{"compound": "orthorhombic ordered Hf0.5Ti0.5GeSi", "space_group": "F222, No. 22", "system": "(110) facet, 10.7 Å thin film", "method": "DFT-PBEsol", "surface energy [J/m2]": 2.1}
{"compound": "Sr2ZrTiO6", "space_group": "I4/m", "system": "(100) surface, 5.6 Å film", "method": "SevenNet-0+D3(BJ) (machine-learned potential)", "surface energy [J/m2]": 1.1}
{"compound": "monoclinic ordered Sn0.5Si2.5C", "space_group": "Cm, No. 8", "system": "(010) facet, 3.6 Å thin film", "method": "DFT (r2SCAN)", "remark": "doubtful: it includes the strain energy of another functional's geometry", "surface energy [J/m2]": 0.9}
{"compound": "VGeSi", "space_group": "F222", "system": "(110) surface, 6.1 Å film", "method": "MACE-MPA-0 (machine-learned potential)", "surface energy [J/m2]": 1.6}